Relaxed structures from a DFT study of Mn substituting for Al at the coincidence interface of IrAl(110) with Ta-terminated WC-type TaN(0001)

They can include metastable forms and reference structures, such as a clean host or a free molecule. Learned potentials proposed many of the starting structures, and made any amorphous part.

A periodic cell (Al53Ir54MnN48Ta64, net moment 4.3 μB), relaxed in r2SCAN with the first 50 atoms held:
220
Lattice="8.9807 4.2335 0 -8.9807 8.4671 0 -0.5475 1.3397 24.128" pbc="T T T"
Ir -3.8 4.729 0.184
Ir -0.781 4.679 0.174
Ir 2.305 4.663 0.249
Al 0.721 6.828 0.224
Al 3.76 6.801 0.234
Al -5.242 6.853 0.241
Al -2.272 6.851 0.223
Ir -0.743 9.007 0.238
Ir 2.211 8.989 0.209
Al -2.178 2.548 0.258
Al 0.869 2.566 0.292
Al 3.873 2.607 0.28
Ir 5.349 4.683 0.311
Ir 8.356 4.711 0.299
Ir -6.637 8.971 0.268
Ir -3.69 8.994 0.253
Al -2.155 11.092 0.263
Al 0.787 11.089 0.253
N 6.431 4.882 20.532
N 3.621 5.139 20.525
N 0.834 5.423 20.512
N -1.95 5.707 20.502
N -4.744 5.977 20.511
N 5.324 7.54 20.527
N 2.542 7.819 20.501
N -0.244 8.087 20.492
N -3.048 8.346 20.498
N -5.87 8.606 20.514
N 1.433 10.465 20.53
N -1.383 10.711 20.544
N 0.279 13.097 20.529
N 1.943 2.751 20.558
N -0.867 3.027 20.556
N -4.211 10.957 20.553
Ta -1.684 7.385 21.946
Ta 0.398 1.987 22.042
Ta 4.907 4.146 22.007
Ta 2.093 4.402 21.99
Ta -0.686 4.708 21.983
Ta -3.432 4.993 21.979
Ta 6.559 6.486 22.028
Ta 3.816 6.78 21.996
Ta 1.089 7.094 21.966
Ta -4.498 7.653 21.966
Ta -7.346 7.911 21.991
Ta 2.78 9.493 21.986
Ta -0.026 9.739 22.005
Ta -2.857 9.975 22.02
Ta -5.717 10.211 22.03
Ta -1.227 12.38 22.002
Al -2.229 4.694 2.3
Al 0.777 4.697 2.305
Al 0.777 8.939 2.35
Al 3.759 8.932 2.323
Ir -0.697 2.58 2.401
Ir 2.31 2.575 2.431
Al 3.791 4.702 2.355
Al 6.8 4.704 2.396
Ir -6.695 6.836 2.421
Ir -3.714 6.83 2.39
Ir -0.728 6.817 2.364
Ir 2.267 6.817 2.365
Ir 5.273 6.819 2.383
Al -8.168 8.941 2.41
Al -5.181 8.944 2.4
Al -2.199 8.944 2.377
Ir -0.694 11.063 2.448
Ir -3.677 11.049 2.455
Al -2.203 2.587 4.486
Al 0.794 2.586 4.506
Al 3.791 2.586 4.528
Ir -3.703 4.703 4.472
Ir -0.71 4.701 4.466
Ir 2.284 4.701 4.482
Ir 5.281 4.704 4.514
Ir 8.278 4.709 4.533
Al -5.202 6.819 4.509
Al -2.209 6.816 4.483
Al 0.785 6.816 4.468
Al 3.779 6.817 4.471
Ir -6.691 8.939 4.538
Ir -3.698 8.931 4.528
Ir -0.705 8.928 4.505
Ir 2.284 8.932 4.485
Al -2.196 11.052 4.537
Al 0.79 11.053 4.531
Ir -0.706 2.586 6.605
Ir 2.28 2.588 6.626
Al -2.195 4.702 6.582
Al 0.791 4.703 6.589
Al 3.778 4.702 6.611
Al 6.771 4.7 6.636
Ir -6.684 6.815 6.621
Ir -3.696 6.818 6.606
Ir -0.701 6.817 6.579
Ir 2.291 6.816 6.574
Ir 5.284 6.815 6.588
Al -5.203 8.934 6.648
Al -2.207 8.934 6.631
Al 0.794 8.948 6.627
Al 3.793 8.935 6.591
Ir -0.727 11.049 6.634
Ir -3.71 11.053 6.645
Al -8.198 8.919 6.666
Al -2.202 2.597 8.743
Ir -3.672 4.696 8.667
Ir -0.693 4.713 8.672
Ir 2.284 4.717 8.697
Ir 5.261 4.711 8.729
Al -2.187 6.816 8.726
Al 0.813 6.82 8.71
Al 3.803 6.822 8.72
Ir -3.712 8.933 8.736
Ir -0.718 8.899 8.716
Ir 2.328 8.9 8.69
Al 0.775 2.593 8.77
Al 3.761 2.584 8.795
Ir 8.231 4.731 8.756
Al -5.21 6.818 8.771
Ir -6.701 8.962 8.759
Al -2.214 11.042 8.816
Mn 0.771 11.047 8.835
Ir -3.635 6.79 10.814
Ir -0.624 6.826 10.828
Al 0.866 8.918 10.805
Al 3.879 8.943 10.836
Ir 2.21 2.637 10.918
Ir -0.743 2.654 10.891
Al -2.149 4.738 10.858
Al 0.789 4.735 10.87
Al 3.736 4.73 10.88
Al 6.704 4.731 10.897
Ir -6.661 6.769 10.923
Ir 2.345 6.848 10.858
Ir 5.293 6.869 10.874
Al -8.265 8.935 10.882
Al -5.223 8.918 10.884
Al -2.194 8.891 10.858
Ir -3.804 11.079 10.936
Ir -0.809 11.02 10.985
Ta 0.534 2.067 13.245
Ta -3.509 4.936 13.246
Ta 6.682 6.535 13.235
Ta 3.82 6.771 13.222
Ta 0.959 7.012 13.206
Ta -1.856 7.283 13.223
Ta 5.042 4.218 13.284
Ta 2.192 4.47 13.264
Ta -0.667 4.703 13.252
Ta -4.595 7.584 13.255
Ta -7.322 7.9 13.285
Ta 2.663 9.431 13.259
Ta -0.119 9.738 13.258
Ta -2.867 10.024 13.267
Ta -5.638 10.291 13.262
Ta -1.121 12.421 13.307
N 1.993 2.792 14.723
N -0.824 3.036 14.711
N 3.669 5.166 14.74
N 0.837 5.422 14.725
N -1.989 5.674 14.719
N -4.796 5.935 14.722
N 5.329 7.516 14.702
N 2.505 7.779 14.692
N -0.303 8.056 14.692
N -3.091 8.339 14.722
N -5.873 8.618 14.75
N 1.401 10.454 14.73
N -1.384 10.738 14.74
N -4.18 11.007 14.737
N 6.492 4.909 14.756
N -8.662 8.885 14.762
Ta 1.027 7.089 16.149
Ta 0.483 2.074 16.178
Ta 4.974 4.189 16.183
Ta 2.16 4.45 16.168
Ta -0.654 4.709 16.158
Ta -3.464 4.969 16.155
Ta 6.652 6.566 16.171
Ta 3.839 6.825 16.159
Ta -1.778 7.355 16.153
Ta -4.578 7.623 16.167
Ta -7.377 7.893 16.184
Ta 2.712 9.468 16.161
Ta -0.088 9.738 16.167
Ta -2.889 10.009 16.175
Ta -5.691 10.278 16.179
Ta -1.198 12.393 16.193
N 1.969 2.777 17.636
N -0.841 3.04 17.631
N 6.46 4.894 17.642
N 3.65 5.155 17.631
N 0.842 5.419 17.617
N -1.963 5.684 17.611
N -4.766 5.951 17.614
N 5.333 7.536 17.622
N 2.529 7.802 17.612
N -0.274 8.07 17.608
N -3.079 8.336 17.615
N -5.883 8.602 17.63
N -8.691 8.867 17.642
N 1.41 10.452 17.623
N -1.394 10.717 17.632
N -4.202 10.981 17.637
Ta 0.466 2.064 19.098
Ta 4.956 4.177 19.097
Ta 2.148 4.44 19.085
Ta -0.654 4.708 19.075
Ta -3.454 4.977 19.071
Ta 6.639 6.561 19.09
Ta 3.838 6.827 19.076
Ta 1.039 7.096 19.062
Ta -1.76 7.363 19.058
Ta -4.566 7.628 19.071
Ta -7.378 7.892 19.089
Ta 2.727 9.48 19.073
Ta -0.077 9.746 19.079
Ta -2.886 10.007 19.087
Ta -5.7 10.268 19.094
Ta -1.212 12.385 19.099

A periodic cell (Al53Ir54MnN48Ta64, net moment 4.3 μB), relaxed in r2SCAN with the first 50 atoms held:
220
Lattice="8.9807 4.2335 0 -8.9807 8.4671 0 -0.5475 1.3397 24.128" pbc="T T T"
Ir -3.8 4.729 0.184
Ir -0.781 4.679 0.174
Ir 2.305 4.663 0.249
Al 0.721 6.828 0.224
Al 3.76 6.801 0.234
Al -5.242 6.853 0.241
Al -2.272 6.851 0.223
Ir -0.743 9.007 0.238
Ir 2.211 8.989 0.209
Al -2.178 2.548 0.258
Al 0.869 2.566 0.292
Al 3.873 2.607 0.28
Ir 5.349 4.683 0.311
Ir 8.356 4.711 0.299
Ir -6.637 8.971 0.268
Ir -3.69 8.994 0.253
Al -2.155 11.092 0.263
Al 0.787 11.089 0.253
N 6.431 4.882 20.532
N 3.621 5.139 20.525
N 0.834 5.423 20.512
N -1.95 5.707 20.502
N -4.744 5.977 20.511
N 5.324 7.54 20.527
N 2.542 7.819 20.501
N -0.244 8.087 20.492
N -3.048 8.346 20.498
N -5.87 8.606 20.514
N 1.433 10.465 20.53
N -1.383 10.711 20.544
N 0.279 13.097 20.529
N 1.943 2.751 20.558
N -0.867 3.027 20.556
N -4.211 10.957 20.553
Ta -1.684 7.385 21.946
Ta 0.398 1.987 22.042
Ta 4.907 4.146 22.007
Ta 2.093 4.402 21.99
Ta -0.686 4.708 21.983
Ta -3.432 4.993 21.979
Ta 6.559 6.486 22.028
Ta 3.816 6.78 21.996
Ta 1.089 7.094 21.966
Ta -4.498 7.653 21.966
Ta -7.346 7.911 21.991
Ta 2.78 9.493 21.986
Ta -0.026 9.739 22.005
Ta -2.857 9.975 22.02
Ta -5.717 10.211 22.03
Ta -1.227 12.38 22.002
Al -2.226 4.697 2.3
Al 0.779 4.7 2.306
Al 0.778 8.943 2.35
Al 3.762 8.935 2.322
Ir -0.695 2.583 2.402
Ir 2.312 2.578 2.433
Al 3.793 4.705 2.356
Al 6.801 4.708 2.396
Ir -6.693 6.839 2.421
Ir -3.711 6.832 2.388
Ir -0.726 6.82 2.364
Ir 2.269 6.821 2.365
Ir 5.275 6.823 2.382
Al -8.167 8.944 2.41
Al -5.176 8.948 2.4
Al -2.198 8.947 2.377
Ir -0.693 11.067 2.448
Ir -3.676 11.053 2.454
Al -2.2 2.592 4.487
Al 0.798 2.593 4.507
Al 3.797 2.592 4.529
Ir -3.699 4.709 4.469
Ir -0.706 4.707 4.466
Ir 2.288 4.708 4.486
Ir 5.286 4.713 4.512
Ir 8.28 4.715 4.533
Al -5.196 6.825 4.507
Al -2.204 6.822 4.482
Al 0.788 6.821 4.468
Al 3.785 6.823 4.471
Ir -6.686 8.942 4.538
Ir -3.691 8.934 4.526
Ir -0.702 8.934 4.505
Ir 2.289 8.941 4.486
Al -2.193 11.058 4.538
Al 0.794 11.059 4.529
Ir -0.703 2.594 6.606
Ir 2.285 2.594 6.631
Al -2.191 4.71 6.581
Al 0.795 4.71 6.591
Al 3.785 4.711 6.613
Ir -6.686 6.825 6.631
Ir -3.69 6.823 6.599
Ir -0.697 6.825 6.578
Ir 2.297 6.827 6.578
Ir 5.29 6.827 6.585
Al -5.197 8.94 6.645
Al 0.802 8.944 6.611
Al 3.8 8.944 6.59
Al -2.198 8.956 6.646
Ir -3.714 11.061 6.629
Ir -0.688 11.058 6.633
Al 6.777 4.695 6.651
Al -8.19 8.941 6.65
Al -2.195 2.608 8.744
Ir -3.669 4.709 8.668
Ir -0.689 4.721 8.673
Ir 2.288 4.726 8.7
Ir 5.256 4.751 8.733
Al -2.175 6.827 8.724
Al 0.823 6.829 8.711
Al 3.806 6.841 8.721
Ir -3.718 8.914 8.735
Ir -0.67 8.912 8.715
Ir 2.322 8.934 8.687
Al 0.787 2.602 8.771
Al 3.785 2.59 8.799
Ir 8.275 4.743 8.755
Al -5.186 6.824 8.765
Ir -6.707 8.944 8.753
Mn -2.221 11.056 8.832
Al 0.766 11.059 8.816
Ir -3.622 6.81 10.819
Ir -0.616 6.837 10.829
Al -2.17 8.916 10.84
Al 0.881 8.923 10.827
Al 3.884 8.966 10.838
Ir -0.736 2.666 10.891
Ir 2.219 2.65 10.916
Al 0.794 4.747 10.87
Al 3.744 4.747 10.88
Al 6.715 4.736 10.88
Al -2.145 4.752 10.86
Ir -6.666 6.786 10.873
Ir 2.352 6.864 10.857
Ir 5.298 6.888 10.878
Al -5.222 8.925 10.881
Al -8.248 8.958 10.892
Ir -0.753 11.035 10.992
Ir -3.803 11.082 10.974
Ta 0.532 2.064 13.248
Ta -3.513 4.934 13.246
Ta 6.681 6.532 13.234
Ta 3.821 6.767 13.223
Ta 0.958 7.01 13.208
Ta -1.861 7.274 13.217
Ta 5.04 4.214 13.287
Ta 2.192 4.467 13.264
Ta -0.668 4.701 13.253
Ta -4.606 7.573 13.251
Ta -7.332 7.887 13.279
Ta 2.655 9.424 13.258
Ta -0.124 9.73 13.267
Ta -2.875 10.016 13.269
Ta -5.644 10.284 13.265
Ta -1.125 12.416 13.304
N 1.991 2.789 14.725
N -0.827 3.034 14.712
N 3.667 5.162 14.742
N 0.836 5.418 14.726
N -1.991 5.671 14.719
N -4.799 5.93 14.722
N 5.327 7.513 14.702
N 2.503 7.775 14.693
N -0.306 8.049 14.693
N -3.096 8.332 14.72
N -5.879 8.612 14.747
N 1.395 10.448 14.732
N -1.389 10.733 14.743
N -4.184 11.002 14.737
N 6.49 4.905 14.758
N -8.666 8.881 14.76
Ta 0.481 2.071 16.178
Ta 4.972 4.186 16.185
Ta 2.158 4.447 16.169
Ta -0.656 4.706 16.159
Ta -3.466 4.966 16.155
Ta 6.651 6.563 16.171
Ta 3.837 6.822 16.16
Ta 1.025 7.086 16.15
Ta -1.781 7.352 16.152
Ta -4.581 7.62 16.166
Ta -7.38 7.889 16.183
Ta 2.71 9.466 16.161
Ta -0.091 9.735 16.169
Ta -2.892 10.005 16.175
Ta -5.694 10.274 16.18
Ta -1.201 12.39 16.193
N 1.967 2.775 17.637
N -0.842 3.038 17.631
N 6.459 4.892 17.643
N 3.648 5.153 17.632
N 0.84 5.417 17.618
N -1.965 5.682 17.611
N -4.768 5.948 17.614
N 5.332 7.534 17.622
N 2.527 7.8 17.612
N -0.276 8.067 17.608
N -3.081 8.334 17.615
N -5.886 8.599 17.629
N -8.692 8.864 17.642
N 1.409 10.45 17.623
N -1.397 10.715 17.633
N -4.204 10.979 17.637
Ta 0.465 2.063 19.098
Ta 4.955 4.176 19.097
Ta 2.147 4.439 19.085
Ta -0.655 4.707 19.076
Ta -3.455 4.976 19.071
Ta 6.639 6.56 19.09
Ta 3.837 6.826 19.076
Ta 1.038 7.095 19.062
Ta -1.761 7.362 19.058
Ta -4.567 7.627 19.071
Ta -7.379 7.891 19.089
Ta 2.726 9.479 19.073
Ta -0.078 9.745 19.079
Ta -2.888 10.005 19.087
Ta -5.701 10.267 19.094
Ta -1.213 12.384 19.099

A periodic cell (Al53Ir54MnN48Ta64, net moment 4.1 μB), relaxed in r2SCAN with the first 50 atoms held:
220
Lattice="8.9807 4.2335 0 -8.9807 8.4671 0 -0.5475 1.3397 24.128" pbc="T T T"
Ir -3.8 4.729 0.184
Ir -0.781 4.679 0.174
Ir 2.305 4.663 0.249
Al 0.721 6.828 0.224
Al 3.76 6.801 0.234
Al -5.242 6.853 0.241
Al -2.272 6.851 0.223
Ir -0.743 9.007 0.238
Ir 2.211 8.989 0.209
Al -2.178 2.548 0.258
Al 0.869 2.566 0.292
Al 3.873 2.607 0.28
Ir 5.349 4.683 0.311
Ir 8.356 4.711 0.299
Ir -6.637 8.971 0.268
Ir -3.69 8.994 0.253
Al -2.155 11.092 0.263
Al 0.787 11.089 0.253
N 6.431 4.882 20.532
N 3.621 5.139 20.525
N 0.834 5.423 20.512
N -1.95 5.707 20.502
N -4.744 5.977 20.511
N 5.324 7.54 20.527
N 2.542 7.819 20.501
N -0.244 8.087 20.492
N -3.048 8.346 20.498
N -5.87 8.606 20.514
N 1.433 10.465 20.53
N -1.383 10.711 20.544
N 0.279 13.097 20.529
N 1.943 2.751 20.558
N -0.867 3.027 20.556
N -4.211 10.957 20.553
Ta -1.684 7.385 21.946
Ta 0.398 1.987 22.042
Ta 4.907 4.146 22.007
Ta 2.093 4.402 21.99
Ta -0.686 4.708 21.983
Ta -3.432 4.993 21.979
Ta 6.559 6.486 22.028
Ta 3.816 6.78 21.996
Ta 1.089 7.094 21.966
Ta -4.498 7.653 21.966
Ta -7.346 7.911 21.991
Ta 2.78 9.493 21.986
Ta -0.026 9.739 22.005
Ta -2.857 9.975 22.02
Ta -5.717 10.211 22.03
Ta -1.227 12.38 22.002
Al -2.231 4.691 2.302
Al 0.775 4.694 2.307
Al 0.775 8.936 2.35
Al 3.758 8.929 2.323
Ir -0.699 2.576 2.404
Ir 2.307 2.571 2.432
Al 3.789 4.698 2.355
Al 6.797 4.701 2.395
Ir -6.696 6.832 2.422
Ir -3.715 6.826 2.391
Ir -0.73 6.814 2.367
Ir 2.266 6.814 2.367
Ir 5.271 6.815 2.385
Al -8.169 8.937 2.409
Al -5.181 8.94 2.399
Al -2.202 8.941 2.377
Ir -3.68 11.045 2.454
Ir -0.696 11.059 2.45
Al -2.208 2.581 4.488
Al 0.791 2.58 4.506
Al 3.788 2.579 4.527
Ir -3.708 4.698 4.476
Ir -0.715 4.695 4.471
Ir 2.281 4.693 4.485
Ir 5.278 4.697 4.514
Ir 8.274 4.698 4.535
Al -5.204 6.813 4.51
Al -2.214 6.81 4.486
Al 0.782 6.809 4.47
Al 3.776 6.811 4.473
Ir -6.693 8.929 4.539
Ir -3.701 8.926 4.529
Ir -0.709 8.925 4.51
Ir 2.281 8.93 4.489
Al -2.201 11.045 4.536
Al 0.789 11.047 4.531
Ir -0.711 2.572 6.609
Ir 2.279 2.573 6.628
Al -2.205 4.694 6.587
Al 0.787 4.694 6.59
Al 3.775 4.694 6.612
Al 6.765 4.691 6.636
Ir -6.701 6.811 6.636
Ir -3.708 6.813 6.609
Ir -0.709 6.812 6.583
Ir 2.287 6.808 6.576
Ir 5.277 6.805 6.589
Al -2.212 8.926 6.634
Al 0.791 8.928 6.616
Al 3.786 8.928 6.599
Ir -3.711 11.043 6.643
Ir -0.717 11.042 6.647
Al -8.202 8.922 6.651
Al -5.208 8.922 6.651
Al -2.209 2.583 8.746
Ir -3.674 4.687 8.663
Ir -0.696 4.698 8.667
Ir 2.282 4.702 8.69
Ir 5.259 4.7 8.724
Ir 8.242 4.691 8.75
Al -2.192 6.807 8.727
Al 0.806 6.808 8.71
Al 3.796 6.828 8.735
Ir -3.721 8.923 8.737
Ir -0.712 8.918 8.714
Ir 2.289 8.909 8.681
Al 0.771 2.577 8.768
Al 3.751 2.568 8.794
Al -5.206 6.789 8.806
Ir -6.725 8.92 8.755
Al -2.242 11.033 8.814
Al 0.76 11.032 8.813
Al -2.169 4.723 10.844
Ir -3.616 6.81 10.835
Ir -0.633 6.807 10.818
Al 0.865 8.887 10.82
Ir -0.746 2.643 10.884
Ir 2.205 2.624 10.91
Al 0.783 4.72 10.867
Al 3.733 4.715 10.874
Al 6.697 4.721 10.893
Ir -6.764 6.788 10.906
Ir 2.328 6.81 10.851
Ir 5.285 6.846 10.883
Al -8.282 8.942 10.901
Al -5.245 8.902 10.886
Al -2.179 8.895 10.856
Mn 3.845 8.971 10.899
Ir -0.816 11.028 10.948
Ir -3.811 11.063 10.938
Ta 0.534 2.071 13.25
Ta -0.67 4.705 13.249
Ta -3.513 4.941 13.241
Ta 6.679 6.535 13.233
Ta 3.816 6.767 13.219
Ta 0.959 7.016 13.202
Ta -1.848 7.287 13.222
Ta 5.042 4.223 13.28
Ta 2.19 4.472 13.261
Ta -4.583 7.59 13.255
Ta -7.318 7.908 13.291
Ta 2.666 9.439 13.26
Ta -0.104 9.749 13.259
Ta -2.858 10.029 13.265
Ta -5.636 10.292 13.261
Ta -1.118 12.422 13.302
N 1.995 2.794 14.723
N -0.825 3.039 14.711
N 3.668 5.166 14.741
N 0.836 5.424 14.723
N -1.987 5.677 14.719
N -4.79 5.939 14.722
N 5.33 7.519 14.7
N 2.507 7.782 14.689
N -0.299 8.062 14.69
N -3.086 8.343 14.723
N 1.404 10.463 14.736
N -1.381 10.743 14.74
N -4.178 11.009 14.734
N 6.493 4.911 14.754
N -5.87 8.621 14.751
N -8.66 8.889 14.761
Ta 1.028 7.092 16.148
Ta 0.484 2.076 16.178
Ta 4.975 4.191 16.182
Ta 2.161 4.452 16.167
Ta -0.652 4.711 16.157
Ta -3.462 4.971 16.154
Ta 6.653 6.568 16.169
Ta 3.84 6.827 16.157
Ta -1.775 7.358 16.152
Ta -4.574 7.627 16.168
Ta -7.374 7.896 16.186
Ta 2.714 9.472 16.161
Ta -0.085 9.742 16.167
Ta -2.886 10.012 16.174
Ta -5.689 10.28 16.179
Ta -1.196 12.396 16.191
N 1.97 2.779 17.636
N -0.84 3.041 17.631
N 6.461 4.896 17.641
N 3.651 5.156 17.63
N 0.842 5.421 17.616
N -1.962 5.686 17.61
N -4.765 5.953 17.614
N 5.333 7.537 17.62
N 2.53 7.803 17.611
N -0.273 8.072 17.607
N -3.077 8.338 17.615
N -5.882 8.604 17.631
N -8.69 8.869 17.642
N 1.412 10.454 17.624
N -1.393 10.72 17.632
N -4.2 10.983 17.637
Ta 0.466 2.065 19.098
Ta 4.957 4.178 19.096
Ta 2.149 4.442 19.084
Ta -0.653 4.709 19.075
Ta -3.453 4.978 19.07
Ta 6.64 6.562 19.09
Ta 3.838 6.828 19.075
Ta 1.04 7.097 19.061
Ta -1.759 7.364 19.057
Ta -4.565 7.629 19.071
Ta -7.378 7.893 19.09
Ta 2.727 9.481 19.072
Ta -0.076 9.747 19.079
Ta -2.886 10.008 19.087
Ta -5.7 10.269 19.094
Ta -1.212 12.386 19.098

A periodic cell (Al53Ir54MnN48Ta64, net moment 4 μB), relaxed in r2SCAN with the first 50 atoms held:
220
Lattice="8.9807 4.2335 0 -8.9807 8.4671 0 -0.5475 1.3397 24.128" pbc="T T T"
Ir -3.8 4.729 0.184
Ir -0.781 4.679 0.174
Ir 2.305 4.663 0.249
Al 0.721 6.828 0.224
Al 3.76 6.801 0.234
Al -5.242 6.853 0.241
Al -2.272 6.851 0.223
Ir -0.743 9.007 0.238
Ir 2.211 8.989 0.209
Al -2.178 2.548 0.258
Al 0.869 2.566 0.292
Al 3.873 2.607 0.28
Ir 5.349 4.683 0.311
Ir 8.356 4.711 0.299
Ir -6.637 8.971 0.268
Ir -3.69 8.994 0.253
Al -2.155 11.092 0.263
Al 0.787 11.089 0.253
N 6.431 4.882 20.532
N 3.621 5.139 20.525
N 0.834 5.423 20.512
N -1.95 5.707 20.502
N -4.744 5.977 20.511
N 5.324 7.54 20.527
N 2.542 7.819 20.501
N -0.244 8.087 20.492
N -3.048 8.346 20.498
N -5.87 8.606 20.514
N 1.433 10.465 20.53
N -1.383 10.711 20.544
N 0.279 13.097 20.529
N 1.943 2.751 20.558
N -0.867 3.027 20.556
N -4.211 10.957 20.553
Ta -1.684 7.385 21.946
Ta 0.398 1.987 22.042
Ta 4.907 4.146 22.007
Ta 2.093 4.402 21.99
Ta -0.686 4.708 21.983
Ta -3.432 4.993 21.979
Ta 6.559 6.486 22.028
Ta 3.816 6.78 21.996
Ta 1.089 7.094 21.966
Ta -4.498 7.653 21.966
Ta -7.346 7.911 21.991
Ta 2.78 9.493 21.986
Ta -0.026 9.739 22.005
Ta -2.857 9.975 22.02
Ta -5.717 10.211 22.03
Ta -1.227 12.38 22.002
Al -2.228 4.696 2.301
Al 0.777 4.699 2.306
Al 0.777 8.942 2.349
Al 3.76 8.934 2.323
Ir -0.696 2.581 2.403
Ir 2.311 2.577 2.433
Al 3.791 4.704 2.355
Al 6.799 4.707 2.395
Ir -6.694 6.838 2.422
Ir -3.713 6.832 2.39
Ir -0.727 6.82 2.366
Ir 2.268 6.82 2.367
Ir 5.274 6.821 2.384
Al -8.167 8.943 2.409
Al -5.178 8.947 2.399
Al -2.199 8.947 2.376
Ir -3.677 11.052 2.455
Ir -0.694 11.066 2.45
Al -2.202 2.591 4.487
Al 0.796 2.591 4.507
Al 3.795 2.59 4.529
Ir -3.703 4.706 4.472
Ir -0.708 4.703 4.47
Ir 2.286 4.705 4.487
Ir 5.283 4.709 4.514
Ir 8.279 4.711 4.536
Al -5.198 6.822 4.508
Al -2.207 6.819 4.483
Al 0.785 6.819 4.47
Al 3.781 6.821 4.472
Ir -6.688 8.94 4.54
Ir -3.695 8.936 4.528
Ir -0.705 8.935 4.508
Ir 2.285 8.939 4.488
Al -2.196 11.057 4.538
Al 0.791 11.057 4.53
Ir -0.704 2.589 6.611
Ir 2.285 2.591 6.631
Al -2.195 4.708 6.585
Al 0.792 4.709 6.592
Al 3.783 4.707 6.614
Al 6.773 4.704 6.639
Ir -6.695 6.822 6.632
Ir -3.696 6.821 6.602
Ir -0.702 6.822 6.581
Ir 2.294 6.823 6.58
Ir 5.287 6.821 6.589
Al -5.199 8.939 6.646
Al -2.203 8.941 6.633
Al 0.794 8.941 6.614
Al 3.795 8.941 6.593
Ir -3.702 11.062 6.643
Ir -0.71 11.06 6.647
Al -8.195 8.937 6.651
Al -2.198 2.6 8.745
Ir -3.674 4.702 8.667
Ir -0.692 4.721 8.675
Ir 2.288 4.724 8.698
Ir 5.27 4.718 8.729
Al -2.182 6.841 8.739
Al 0.815 6.83 8.713
Al 3.806 6.832 8.722
Ir -3.724 8.936 8.714
Ir -0.684 8.934 8.695
Ir 2.314 8.929 8.687
Al 0.777 2.596 8.773
Al 3.761 2.587 8.798
Ir 8.253 4.708 8.751
Al -5.193 6.821 8.766
Ir -6.717 8.941 8.752
Al -2.228 11.033 8.838
Al 0.777 11.053 8.816
Ir -3.644 6.789 10.814
Ir -0.625 6.837 10.83
Al 0.852 8.924 10.817
Al 3.872 8.954 10.835
Ir 2.211 2.647 10.915
Ir -0.741 2.662 10.886
Al -2.149 4.747 10.854
Al 0.791 4.748 10.871
Al 3.741 4.746 10.88
Al 6.712 4.742 10.895
Ir -6.677 6.781 10.88
Ir 2.35 6.862 10.856
Ir 5.296 6.881 10.872
Al -5.209 8.92 10.874
Mn -2.203 8.917 10.915
Al -8.254 8.957 10.892
Ir -3.809 11.095 10.95
Ir -0.773 11.061 10.96
Ta 0.533 2.066 13.248
Ta -3.513 4.933 13.244
Ta 6.681 6.531 13.234
Ta 3.823 6.768 13.221
Ta 0.959 7.012 13.207
Ta -1.856 7.274 13.22
Ta 5.04 4.21 13.286
Ta 2.193 4.469 13.262
Ta -0.67 4.702 13.251
Ta -4.596 7.579 13.25
Ta -7.329 7.889 13.282
Ta 2.656 9.426 13.256
Ta -0.117 9.736 13.262
Ta -2.869 10.015 13.266
Ta -5.644 10.284 13.262
Ta -1.122 12.416 13.303
N 1.993 2.789 14.722
N -0.826 3.035 14.711
N 3.668 5.162 14.74
N 0.836 5.419 14.725
N -1.99 5.67 14.72
N -4.797 5.932 14.72
N 5.328 7.514 14.7
N 2.504 7.776 14.692
N -0.304 8.05 14.694
N -3.094 8.331 14.723
N -5.876 8.613 14.747
N 1.4 10.451 14.733
N -1.387 10.734 14.74
N -4.183 11.003 14.738
N 6.491 4.905 14.756
N -8.665 8.882 14.759
Ta 1.026 7.087 16.15
Ta 0.482 2.071 16.177
Ta 4.973 4.187 16.184
Ta 2.159 4.447 16.168
Ta -0.655 4.706 16.158
Ta -3.465 4.966 16.155
Ta 6.651 6.563 16.17
Ta 3.838 6.823 16.159
Ta -1.779 7.352 16.152
Ta -4.58 7.62 16.166
Ta -7.378 7.89 16.183
Ta 2.711 9.466 16.16
Ta -0.089 9.736 16.167
Ta -2.89 10.006 16.175
Ta -5.693 10.274 16.179
Ta -1.199 12.391 16.192
N 1.968 2.776 17.636
N -0.841 3.038 17.631
N 6.459 4.893 17.642
N 3.649 5.153 17.631
N 0.841 5.417 17.617
N -1.964 5.682 17.611
N -4.767 5.949 17.614
N 5.332 7.534 17.621
N 2.528 7.8 17.612
N -0.275 8.068 17.608
N -3.08 8.334 17.614
N -5.885 8.6 17.629
N -8.691 8.865 17.641
N 1.41 10.451 17.623
N -1.395 10.716 17.632
N -4.203 10.979 17.637
Ta 0.466 2.063 19.097
Ta 4.956 4.176 19.096
Ta 2.148 4.439 19.085
Ta -0.654 4.707 19.075
Ta -3.455 4.976 19.071
Ta 6.639 6.56 19.09
Ta 3.837 6.826 19.076
Ta 1.039 7.095 19.062
Ta -1.761 7.362 19.058
Ta -4.567 7.627 19.071
Ta -7.379 7.891 19.089
Ta 2.726 9.479 19.072
Ta -0.077 9.745 19.079
Ta -2.887 10.006 19.087
Ta -5.701 10.267 19.094
Ta -1.212 12.384 19.098
